Calculations on a neutral missing Ru atom in B2 RuAl (calculated in a cell of 32 atoms) with DFT-PBEsol yield a N(E) within ~0.4 eV of E_F of 0.723 states/eV per atom.
Calculations on a neutral Ce vacancy in CeNi2GaAs (I4mm) (25-atom cell) with DFT-PBEsol (remark: doubtful: the average over energy may be far from the value at the Fermi level itself, and can even change the other way) yield a N(E) within ~0.4 eV of E_F of 1.660 states/eV per atom.
Calculations on geversite (PtSb₂) with DFT-PBE yield a N(E) within ~0.4 eV of E_F of 0.200 states/eV per atom.
Calculations on TiVSi₂ (Pmmm) with DFT (LDA) yield a N(E) within ~0.4 eV of E_F of 0.681 states/eV per atom.
Calculations on a neutral W antisite on the Al site (site 5 of 5) in WMoAl₁₀ (P312) (calculated in a cell of 36 atoms) with DFT (LDA) yield a N(E) within ~0.4 eV of E_F of 0.257 states/eV per atom.
With LAK, we obtain for Hf₃NbN₄ (Pm3̄m) a N(E) within ~0.4 eV of E_F of 0.384 states/eV per atom.
With DFT-r2SCAN, we obtain for a Hf substitutional on Zr in ZrCoNiSi₂ (I4̄m2) (substituted fraction x = 1/5) a N(E) within ~0.4 eV of E_F of 0.425 states/eV per atom, a spin polarization P close to the Fermi level of 4.75 % and a max. atomic spin moment m_s of 0.883 μ_B.
With DFT-r2SCAN, we obtain for a neutral Cu antisite on the Zn site in CuZnS₂ (P3m1) (36-atom supercell at +2% (0001) epitaxial strain) a N(E) within ~0.4 eV of E_F of 0.557 states/eV per atom.